DD-r2SCAN gives Nb on Hf's site next to a vacancy of O in monoclinic HfO2 (space group P21/c) (on the O site with 4 Hf neighbours at a mean 2.20 Å, net spin 2 μB at charge -1 and 1 μB at charge -2) (remark: the host also self-traps holes; such values missed their lab check) a luminescence band width at 0 K for capture of a hole by the defect with charge -2 of 0.48 eV.